Simulation summary

Task: estimate the r2SCAN+rVV10 result for amorphous zinc germanium silicon oxide (Zn<sub>0.5</sub>Ge<sub>0.26</sub>Si<sub>0.24</sub>O<sub>1.5</sub>) (remark: a learned potential made the glass).
Answer: phonon heat capacity C<sub>v</sub>(100 K) in the harmonic approximation 0.235 J/g·K, phonon heat capacity C<sub>v</sub>(150 K) in the harmonic approximation 0.341 J/g·K, phonon heat capacity C<sub>v</sub>(200 K) in the harmonic approximation 0.424 J/g·K, phonon heat capacity C<sub>v</sub>(250 K) in the harmonic approximation 0.489 J/g·K, phonon heat capacity C<sub>v</sub>(300 K) in the harmonic approximation 0.539 J/g·K and phonon heat capacity C<sub>v</sub>(400 K) in the harmonic approximation 0.609 J/g·K

Task: estimate the r2SCAN+rVV10 result for a-Si<sub>0.736</sub>B<sub>0.207</sub>C<sub>0.057</sub>:H (13 at.% H, mass density 2.414 g cm⁻³) (remark: a learned potential made the glass).
Answer: phonon heat capacity C<sub>v</sub>(500 K) in the harmonic approximation 0.998 J/g·K and phonon heat capacity C<sub>v</sub>(600 K) in the harmonic approximation 1.04 J/g·K

Task: estimate the r2SCAN result for Co-P amorphous alloy (21 at.% P, balance Co) (remark: a learned potential made the glass).
Answer: phonon heat capacity C<sub>v</sub>(500 K) in the harmonic approximation 0.452 J/g·K and phonon heat capacity C<sub>v</sub>(600 K) in the harmonic approximation 0.457 J/g·K

Task: estimate the r2SCAN+rVV10 result for amorphous hafnium zirconium lanthanum oxide (Hf<sub>0.61</sub>Zr<sub>0.21</sub>La<sub>0.18</sub>O<sub>1.91</sub>) (remark: a learned potential made the glass).
Answer: phonon heat capacity C<sub>v</sub>(100 K) in the harmonic approximation 0.132 J/g·K, phonon heat capacity C<sub>v</sub>(150 K) in the harmonic approximation 0.196 J/g·K, phonon heat capacity C<sub>v</sub>(200 K) in the harmonic approximation 0.244 J/g·K, phonon heat capacity C<sub>v</sub>(250 K) in the harmonic approximation 0.280 J/g·K, phonon heat capacity C<sub>v</sub>(300 K) in the harmonic approximation 0.306 J/g·K and phonon heat capacity C<sub>v</sub>(400 K) in the harmonic approximation 0.338 J/g·K